First-principles data

LAK on r2SCAN geometries gives a Zn atom (bonded to 4 O; 3.46 Å from the defect) at an O vacancy (charge +2; the missing O was bonded to 1 In and 2 Ga; nearest metals Ga at 1.9 Å, Ga at 2.0 Å, In at 2.6 Å, In at 3.0 Å and Zn at 3.5 Å) in amorphous InGaZnO4 of low density (5.24 g/cm³) (remark: such values missed their lab check; a learned potential made the glass) a C_Q (e²qQ/h) of ⁶⁷Zn of -42.2 MHz.